* Cu2BeSiS4 [Pmn21]: r2SCAN calculated density 3.66 g/cc, formation energy with respect to competing phases 22 meV per atom, atomization energy per atom 4.22 eV/atom